First-principles data

crystal	space group	system	functional	remark	surface energy [J/m2]
SiGeO4	P21	(100) surface, 13.2 Å film	PET-OMat-S (machine-learned potential)	-	1.49
(11-20)-oriented TlIn2P3 surface	P3m1, No. 156	8.4 Å film	r²SCAN	doubtful: it includes the strain energy of another functional's geometry	0.62